First-principles data

r2SCAN with HSE06 band edges run on cubic La2O3 (Ia-3), Mg-on-La substitution, site 8a at 0 0 0 finished: no. of unpaired e⁻ (charge +2) = 1, no. of unpaired e⁻ (charge +1) = 0.00, no. of unpaired e⁻ (charge -1) = 0.00
DFT (r2SCAN) run on monoclinic PtP2O7 (P21/c), neutral O vacancy, site 4e at 0.28 0.6 0.6, O-rich finished: E_f = 3.23 eV
r2SCAN+rVV10 with HSE06 band edges run on TlCuThSe3 (Cmcm), Mg on Cu's site (remark: further charges may be stable) finished: emission linewidth at 300 K for hole capture by the 0 charge state = 0.32 eV
r2SCAN+rVV10 run on PdSeO3 (P21/m) finished: E_exf = 25.8 meV/Å^2, per-atom exfoliation energy = 64 meV/atom, monolayer ionization energy = 5.50 eV, monolayer electron affinity = 4.04 eV